Simulation summary

## La₂Cu₅Ga₃(100) (Ibam)
r2SCAN results
specific surface energy: 1.23 J m-2

## Rh₄In₃Ga (P4/mmm)
r2SCAN results
bulk modulus B: 179 GPa

## In8As7P (F-43m), interstitial H
r2SCAN+rVV10 results
H binding energy (one added atom): -1.52 eV
relaxation volume of one H interstitial: 22.0 Å³
net spin moment change of the simulation cell after inserting one hydrogen atom: 0.00 μ_B

## silver indium ditelluride (AgInTe₂) (I4̄2d)
the study of doping limits (r2SCAN, against HSE06's band edges) results
CBM energy minus n-type Fermi-level pinning energy: -0.01 eV
EF − EV at the p-type doping limit: -0.14 eV

## NaInS2 (Pna21), (010) surface
r2SCAN results
specific surface energy: 0.48 J m-2

## TiZn4 (Imma)
r2SCAN+rVV10 results
magnetization M: 0.00 μ_B/atom

## Na2MgSn (P63/mmc)
r2SCAN results
modulus of rigidity: 21 GPa
elastic modulus (E): 50 GPa

## CaMo₂O₄ (I4̄m2)
HSE06, on the structure from r2SCAN, of the electrons alone, at long wavelengths results
linear birefringence: 0.179
refractive index n: 2.514

## Sc16RuAl47 (I4/mmm), (110) surface
r2SCAN results
specific surface energy: 1.46 J m-2

## Cu2TiAl (Fm-3m)
r2SCAN results
modulus of rigidity: 67 GPa
elastic modulus (E): 175 GPa

## empressite (AgTe)
HSE06 results
Nv*K* for holes (HSE06): 1.8
HSE06 hole effective mass along the lightest direction: 0.47 m₀
largest principal hole effective mass (HSE06): 2.94 m₀
minimum vertical separation between the two highest valence bands near the VBM (HSE06): 0.13 eV
assured HSE06 complexity factor for holes: 1.8
assured valence-band density of states effective mass at the HSE06 level: 0.99 m₀

## CaPdSn (Pnma)
r2SCAN results
magnetization M: 0.00 μ_B/atom

## Bi₄InS₇(001) (Cm)
RPBE results
remark: relaxed again to a c axis 10% longer than its try's
O adsorption energy (RPBE): 1.92 eV
energy of adsorption of CO (GGA-RPBE): -0.05 eV
ΔE(*O) − ΔE(*CO) (GGA-RPBE): 1.97 eV

## Ba₄Hf₃O₁₀ (I4/mmm)
r2SCAN results
magnetization M: 0.00 μ_B/atom

## CdNi₂TeO₆ (R3), neutral vacant oxygen site
r2SCAN+U results
change in net magnetic moment per vacancy: 0.00 μ_B

## CsYZnTe₃ (Cmcm)
HSE06 results
calculated energy gap: 2.18 eV